When the (221) cubic ordered W0.25Mo0.75 surface [Fm-3m, No. 225] is calculated with r2SCAN meta-GGA, the specific surface energy is 3.3 J/m2.